r²SCAN+D3(BJ)-ATM run on CGa4Cl6O in R3m, at 1 GPa (remark: doubtful) finished: mean electron effective mass = 1.31 electron masses
HSE03 run on WHfTe₄ in Cm, #8 finished: computed band gap = 0.00 eV
r²SCAN+D3(BJ) run on CHN in I4mm, #107, under 2 GPa finished: volume = 10.7 Å³ per atom
DFT-PBEsol run on UAsSe in I4/mmm, #139 finished: lowest optical phonon at the zone centre (negative if imaginary) = 63.72 cm⁻¹
PBE0 run on La₂TaNbO₈ in C2, #5, (100) in-plane biaxial strain of +0.8% finished: computed band gap = 6.22 eV
DFT-HSE06 run on Mg₃MoN₄ in Pmn2₁, #31, (010) in-plane biaxial strain of +1.5% finished: longest distance from Mo to its first shell of neighbours = 1.863 Å, strain normal to the (010) plane = -1.279 %
DFT-PBEsol run on thortveitite-type lutetium pyrosilicate, under 1.5 GPa finished: mean electron effective mass = 0.46 electron masses
DFT-HSE06 run on KNaLiAu₃P₂ in R3m, #160 finished: computed band gap = 0.66 eV
DD-r²SCANH run on MgBi₂Te₄ in R3̄m, #166 finished: computed smallest direct gap = 1.206 eV
SevenNet-0 (machine-learned potential) run on Mg₂Nb₂Sc in I4/mmm, #139, lattice parameters set to Mg₂Hf₂Sc values finished: shear modulus (Hill average) = 12.21 GPa, Young's modulus (Hill average) = 33.77 GPa, elastic constant C11 = 56.97 GPa, elastic constant C12 = 35.07 GPa, elastic constant C13 = 49.78 GPa, elastic constant C33 = 75.32 GPa
CHGNet 0.3.0 (machine-learned potential) run on AsIn2AlO6 in R3 finished: shear modulus (Hill average) = 25.10 GPa, Young's modulus (Hill average) = 67.34 GPa, elastic constant C11 = 181.6 GPa, elastic constant C12 = 92.71 GPa, elastic constant C13 = 41.09 GPa, elastic constant C33 = 58.38 GPa
DFT-r2SCAN run on Ta3W3Mo2 in Immm finished: density of states within about 0.2 eV of the Fermi level = 0.469 states/eV per atom
DFT-r2SCAN run on Hf2Zn3Al3 in Pmmm finished: density of states within about 0.2 eV of the Fermi level = 0.256 states/eV per atom
PBEsol+U run on SrBiFeNbO₆ in R3, #146 finished: net magnetic moment = 0.40 μB per atom
DFT-PBEsol run on SrOsFeO₆ in P3̄1m, #162 (remark: not the ground state) finished: density = 6.022 g/cm³, mean distance to the nearest neighbour = 1.960 Å, lattice constant a = 5.101 Å, lattice constant c = 10.52 Å, mean distance from the Sr site to its 6 nearest neighbours = 2.522 Å
DFT-PBEsol run on Mg₂Sn₂HgTe₅ in P1, #1, lattice parameters set to Cd₂Sn₂HgTe₅ values finished: computed band gap = 0.00 eV